{"formula": "Al2NiO4", "sg": "Fd-3m, no. 227", "case": "Sn-on-Al substitution, 1 in 16", "xc": "r²SCAN+rVV10", "spin polarization near the Fermi level [%]": -100, "total magnetic moment per cell [μ_B]": 15}
{"formula": "WFePt2", "sg": "P4/mmm", "case": "(110) surface, 3.8 Å film", "xc": "r2SCAN", "remark": "doubtful", "spin polarization near the Fermi level [%]": -23.53}
{"formula": "Mo2RuVO10", "sg": "P4, no. 75", "case": "neutral O vacancy (next to 1 V), 28-atom cell", "xc": "r2SCAN", "remark": "doubtful", "spin polarization near the Fermi level [%]": 45.48, "total magnetic moment per cell [μ_B]": 3.962}
{"formula": "SnRu2Mn (1 1 0) surface", "sg": "Fm-3m, no. 225", "case": "4.3 Å film", "xc": "PBEsol", "remark": "not the ground state; doubtful", "spin polarization near the Fermi level [%]": 36.41}
{"formula": "MnCoLaSr2O7", "sg": "I4mm, no. 107", "case": "neutral Sr vacancy (9-fold site), 48-atom cell", "xc": "BLYP", "remark": "doubtful", "spin polarization near the Fermi level [%]": -40.22, "total magnetic moment per cell [μ_B]": 16.78}
{"formula": "Al4Cu3Mn (1 1 0) surface", "sg": "P4/mmm, no. 123", "case": "10.3 Å film", "xc": "LDA", "spin polarization near the Fermi level [%]": -9.60, "maximum site-projected spin moment [μ_B]": 3.693}
{"formula": "MgFe6P4", "sg": "P-6m2", "case": "O substituting for P (6-fold site), 1 in 12", "xc": "r2SCAN", "remark": "doubtful", "spin polarization near the Fermi level [%]": -37.62}
{"formula": "Fe4YSi2 (1 0 0) surface", "sg": "P42/mnm, no. 136", "case": "3.5 Å film", "xc": "PBEsol", "remark": "doubtful", "spin polarization near the Fermi level [%]": -3.12}
{"formula": "Bi2Ni2CeLa", "sg": "P-4m2, no. 115", "xc": "PBEsol", "spin polarization near the Fermi level [%]": 56.95, "alloy formation enthalpy from the F-43m parent compounds LaNiBi and CeNiBi [meV atom⁻¹]": 6.696}
{"formula": "VCr2Pd", "sg": "Ama2", "xc": "PBEsol", "spin polarization near the Fermi level [%]": -0.01, "alloy formation enthalpy from the Pm-3n parent compounds Cr3Pd and V3Pd [meV atom⁻¹]": -6.640}
{"formula": "CoGe (1 0 0) surface", "sg": "Pnma, no. 62", "case": "13.4 Å film", "xc": "r2SCAN", "spin polarization near the Fermi level [%]": -35.08, "maximum site-projected spin moment [μ_B]": 1.671}
{"formula": "VMoRu", "sg": "P4/nmm", "case": "(100) surface, 4.5 Å film", "xc": "PBEsol", "spin polarization near the Fermi level [%]": 24.50, "maximum site-projected spin moment [μ_B]": 0.926}
{"formula": "CuNi5 (1 1 0) surface", "sg": "P4/mmm, no. 123", "case": "3.5 Å film", "xc": "r²SCAN+rVV10", "remark": "doubtful", "spin polarization near the Fermi level [%]": -68.27}
{"formula": "FeMn4Ta5 (1 1 0) surface", "sg": "P4/mmm, no. 123", "case": "4.3 Å film", "xc": "HSE06", "remark": "doubtful", "spin polarization near the Fermi level [%]": -25.56}
{"formula": "rock-salt InSe", "sg": "Fm-3m, no. 225", "case": "vanadium-on-In substitution, 12.5% V", "xc": "r2SCAN", "spin polarization near the Fermi level [%]": -4.78, "maximum site-projected spin moment [μ_B]": 2.470}
{"formula": "Cu2Ti3CrS8", "sg": "R-3m", "case": "neutral Cu-on-Ti antisite, 28-atom cell", "xc": "r²SCAN+rVV10", "remark": "not the ground state; doubtful", "spin polarization near the Fermi level [%]": 10.26, "total magnetic moment per cell [μ_B]": 4.774}
{"formula": "Fe2CoNi3", "sg": "Cmmm", "case": "(100) surface, 6.9 Å film", "xc": "r2SCAN", "remark": "doubtful", "spin polarization near the Fermi level [%]": -70.85}
{"formula": "U2Ni2In", "sg": "P4/mbm", "case": "Al substituting for In, 1 in 6", "xc": "PBEsol", "remark": "doubtful: the average over energy may be far from the value at the Fermi level itself, and can even change the other way", "spin polarization near the Fermi level [%]": 54.34}
{"formula": "Co5Fe (10-10) surface", "sg": "P-62m, no. 189", "case": "3.7 Å film", "xc": "LDA", "remark": "doubtful", "spin polarization near the Fermi level [%]": -71.78}
{"formula": "Mn5Te6", "sg": "R-3", "xc": "PBEsol", "spin polarization near the Fermi level [%]": -27.37, "GH [GPa]": 32.14, "VRH Young's modulus [GPa]": 76.16, "elastic stiffness c11 [GPa]": 76.34, "elastic stiffness c12 [GPa]": 22.30, "elastic stiffness c13 [GPa]": 22.40}
{"formula": "AlCoU (10-10) surface", "sg": "P-62m, no. 189", "case": "11.2 Å film", "xc": "PBEsol", "spin polarization near the Fermi level [%]": 50.66}
{"formula": "Fe2ZnAl", "sg": "I-4m2", "case": "(100) surface, 3.6 Å film", "xc": "HSE06", "remark": "doubtful", "spin polarization near the Fermi level [%]": -25.44}
{"formula": "L12 Pt3Mn", "case": "Ti-on-Mn substitution, 1 in 8", "xc": "LDA", "spin polarization near the Fermi level [%]": 37.93, "total magnetic moment per cell [μ_B]": 28.74, "maximum site-projected spin moment [μ_B]": 3.626}
{"formula": "Al2Co3Ti5 (1 0 1) surface", "sg": "P4/mmm, no. 123", "case": "11.3 Å film", "xc": "PBEsol", "spin polarization near the Fermi level [%]": 0.70, "maximum site-projected spin moment [μ_B]": 0.576}